DFT results

Task: estimate the r2SCAN+rVV10 result for an N atom (in C4H12NSi; bonded to 2 C and Si; accepting an H bond from O) of the adsorbed product of the step O-H* + SiH2(NEt2)2 → O-SiH2(NEt2)* + HNEt2 on α-cristobalite SiO$_2$(101) with 4.9 Q³ silanols/nm² (adsorption density 0.61 nm⁻²) (remark: the product may have lower forms).
Answer: smallest bond length d(N–C) 1.48 angstrom, longest N–C bond 1.49 angstrom, r(N-Si) 1.75 angstrom, H···acceptor distance of the hydrogen bond accepted from O 1.65 angstrom and height above the topmost non-hydrogen atom of the adsorbate-free surface 1.7 angstrom

Q: What does HISS give for N on O's site in monoclinic HfO2 [P21/c] (on the O site with 3 Hf neighbours at a mean 2.08 Å, net spin 1 μB at charge +4 and 0 μB at charge +3, in a metastable form at charge +3) (remark: it has rearranged away from the named sites; one charge is never the lowest (negative U); such values missed their lab check)?
A: The FWHM at 0 K of the luminescence from electron capture by a centre of charge +4 is 0.51 eV.

Q: What does RPBE give for a regular As-As bond near the Al$_2$O$_3$/As-terminated In$_{0.5}$Ga$_{0.5}$As(001) interface (1.2 Å into the In0.5Ga0.5As from interface 2, the lower As-terminated (001) face of In0.5Ga0.5As against Al2O3, total charge 0, reaction: As-As + H2O → As-OH + H-As) (remark: one path at one site in one model; an end point may not be fully relaxed; the path dips below its start; not checked against measurements)?
A: The energy difference between final and initial states, E$_f$ − E$_i$ is 0.46 eV.

Q: What does r2SCAN ΔSCF on r2SCAN+rVV10 geometries give for a Zn atom (bonded to 2 C, and to O of the surface) of intact adsorbed ZnMe2 on a-InGaZnO$_4$ with OH coverage of 6.9 nm⁻² (adsorption density 0.86 nm⁻²) (remark: its lab check passed, but had no case like this; one small patch, and a learned potential made the glass; the surface is metastable, as it has a lower form)?
A: The zinc 2p3/2 core-electron binding energy shift (ΔCEBE) from the same level in the substrate is 0.66 eV, the initial-state contribution to the substrate-referenced zinc 2p3/2 binding-energy shift is 0.76 eV and the final-state (screening) contribution to the Zn 2p3/2 binding energy shift from the substrate line is -0.10 eV.

Task: estimate the ωB97M-V//r2SCAN+rVV10 result for Hf(NEtMe)4 adsorbed on bare β-Ga2O3(010) (intact molecule, surface coverage 0.49 nm^-2) (remark: not checked against measurements; partly dissociated, with a bond stretched by over 18%; the surface is metastable, as it has a lower form; a bond of the surface opens).
Answer: E$_{ad}$ (negative values indicate attraction to the surface) -5.57 eV

Task: estimate the optB88-vdW//rev-vdW-DF2 result for ZrBr$_2$ [R$\bar{3}$] (remark: not checked against measurements; has imaginary modes; open d shells are described poorly without a U).
Answer: Gibbs formation energy at 200 °C under 1 bar Br$_2$, from solid Zr, harmonic phonons -1.278 eV/atom, Gibbs formation energy at 300 °C under 1 bar Br$_2$, from solid Zr, harmonic phonons -1.225 eV/atom and Gibbs formation energy at 400 °C under 1 bar Br$_2$, from solid Zr, harmonic phonons -1.173 eV/atom

Q: What does B2GP-PLYP-D3(BJ)//ωB97X-D3(BJ) give for the gas-phase ion-pair formation e⁻ + Mg(OEt)2 → Mg(OEt)⁻ + OEt⁺ (rearranged) + e⁻ (remark: not checked against measurements)?
A: The thermochemical threshold at 0 K is 9.18 eV.

Task: estimate the B2GP-PLYP-D3(BJ)//ωB97X-D3(BJ) result for the gas-phase dissociative ionization e⁻ + pyridazine → C4H3N2⁺ (SMILES [c]1ccnnc1) + H + 2 e⁻ (remark: this method's mean absolute error is over its lab check's limit).
Answer: thermochemical threshold at 0 K 13.16 eV

Q: What does PBEsol at r2SCAN's lattice give for a F–O defect pair (F$_{i}$–O$_{i}$) in 4H-SiC [P6$_3$mc] (4H host, defect with charge -1 and Cs point-group symmetry)?
A: The bond length r(O–C) in the defect centre is 1.426 angstrom and the defect bond length d_F-Si (shortest) is 1.870 angstrom.

Task: estimate the PBEsol + Boltzmann transport result for orthorhombic Ni$_2$Si (remark: the same calculation in r2SCAN missed its lab check).
Answer: electron-phonon resistivity at 673 K along [100] 40.1 μΩ·cm, ρ$_{ph}$ along the b axis at 673 K 34.4 μΩ·cm, phonon-limited electrical resistivity along c at 673 K 42.1 μΩ·cm and orientationally averaged phonon-limited resistivity at 673 K 38.6 μΩ·cm

Task: estimate the a collision-limit estimate on PBE0-D3(BJ) result for the gas-phase reaction AlMe2(OMe) → AlMe(OMe) + Me (remark: not checked against measurements).
Answer: log₁₀ of the upper-bound high-pressure-limit rate coefficient in s⁻¹ at 200 °C -18.7, log₁₀ of the upper-bound high-pressure-limit rate coefficient in s⁻¹ at 300 °C -12.3 and log₁₀ of the upper-bound high-pressure-limit rate coefficient in s⁻¹ at 400 °C -7.9

Task: estimate the DFT-LDA result for ZrO$_2$ in the polar orthorhombic Pca2_1 structure with Y replacing 6.25% of the cations and O vacancies on 1.56% (compensating) and 1.56% (uncompensated) of the O sites (zero stress, one Zr$_{30}$Y$_2$O$_{62}$ SQS supercell, best unconstrained minimum-energy path found for switching 32 f.u.) (remark: not checked against measurements; a path that begins at a vacancy wasn't tried).
Answer: ΔE$_{sw}$ (switching barrier) 29.6 meV per formula unit

Task: estimate the scalar-relativistic LDA result for a neutral Sr atom interacting with a neutral Pd atom in vacuum (zero of energy at infinitely separated atoms, lowest electronic state obtained) (remark: not checked against measurements).
Answer: V(r = 2.2 Å) -3.090 eV

Q: What does rev-vdW-DF2 give for the band of the Ge-Si stretch of SiH3 bonded to Ge (mixed with the motion of the slab's own bonds; one mode per cell) at the reacting site after the step Si2H6(g) → SiH3* + SiH3* (at the two atoms of one dimer (bare Si and bare Ge)) on otherwise hydrogen-saturated 2×1 silicon (001) surface (computational cell 2.4 nm² in area) (remark: the product may have lower forms)?
A: The vibrational frequency in the harmonic approximation is 340 cm^-1.

Q: What does B2GP-PLYP-D3(BJ)//ωB97X-D3(BJ) give for the gas-phase dissociative electron attachment e⁻ + SiMe(OH)2 → SiMe(OH)⁻ + OH (remark: not checked against measurements)?
A: The thermochemical threshold at 0 K is 3.95 eV.

Q: What does r²SCAN give for Gd incorporated on the Al sublattice in wurtzite AlN [P6$_3$mc]?
A: The unpaired electron count excluding 4f shells at charge +1 is 1 and the unpaired electron count excluding 4f shells at charge 0 is 0.0.